{"formula": "tetragonal AlGaTi", "sg": "I41/amd", "case": "neutral antisite Ti on the Al sublattice, supercell size: 24 atoms", "xc": "r2SCAN+D3(BJ)", "density of states within about 0.4 eV of the Fermi energy [states/eV per atom]": 0.500}
{"formula": "hexagonal AlCu3", "sg": "P63/mmc", "case": "neutral Cu vacancy, supercell size: 24 atoms, chemical potential limit: Al-rich", "xc": "PET-OMAD-S (machine-learned potential)", "defect formation energy [eV]": 0.7}
{"formula": "rhombohedral La3Mn2O14Sb3", "sg": "R-3m", "case": "Bi-on-Sb substitution, substitution level 1/6", "xc": "PBEsol", "total spin magnetic moment of the cell [μ_B]": 18}
{"formula": "monoclinic Sb2Se3 (antimony selenide)", "sg": "P21/m", "case": "(010) face, t_film = 8.0 Å", "experimental value": "Sb2Se3 (Pnma): electron affinity 4.15 eV", "xc": "r2SCAN", "CBM depth below vacuum [eV]": 3.9}
{"formula": "hexagonal As2Hf6V", "sg": "P-62m", "case": "(10-10) face, t_film = 6.4 Å", "xc": "r2SCAN", "density of states within about 0.2 eV of the Fermi energy [states/eV per atom]": 1.336}
{"formula": "HfZr4Ag", "sg": "P4/mmm", "case": "neutral Hf vacancy, 24-atom cell", "xc": "TM", "density of states within about 0.4 eV of the Fermi energy [states/eV per atom]": 1.135}
{"formula": "SrAuZn2Sn", "sg": "I4mm", "case": "(100) surface, 4.4 Å film", "xc": "SevenNet-l3i5 (machine-learned potential)", "γ_surf [J/m^2]": 0.5}
{"formula": "rhombohedral F6PdRu", "sg": "R-3", "case": "(10-10) face, t_film = 7.2 Å", "xc": "PBEsol", "calculated electronic band gap [eV]": 0.0}